Calculated properties

r2SCAN gives SnScF7 (Imma) a first-step weight loss due to F2 release of 8.5 %.
r²SCAN+U gives NiTeO4 (P21/c) a net spin moment of 0.00 μ_B/atom.